formula & symmetry & case & theory & result \\
\hline
Cs3Ta2As4O12Cl & P21/m & Ge at the As position & the study of a defect (r2SCAN, against HSE06's band edges) & defect formation energy (DFE) with EF at the center of the band gap, under defect-favoring growth conditions 1.34 eV \\
ScO(NO3) & Cmme & - & rev-vdW-DF2 & volume per atom 13 A^3/atom \\